First-principles data

formula	case	theory	remark	O 1s XPS binding energy shift (initial-state approximation) referenced to the mean of all O sites in the defect-free film [eV]	change in the atom's initial-state O 1s binding energy on introducing the defect [eV]
a-InGaZnO4 model prepared by cooling at 270 K/ps	O atom (bonded to 2 In, 1 Ga and 1 Zn; to 1 In, 1 Ga and 2 Zn without the defect; 2.00 Å from the defect) at an O vacancy holding one H (charge +1; as H on metal; the missing O was bonded to 1 In and 2 Zn; nearest metals Zn at 1.8 Å, In at 2.2 Å, Zn at 2.3 Å, In at 2.8 Å and Ga at 3.1 Å)	r2SCAN meta-GGA	not checked against measurements; a learned potential made the glass; includes a lasting rearrangement of the glass; without the cell's charged background, about 0.2 eV higher per unit of positive charge; with the core hole its sign may differ	0.54	-0.03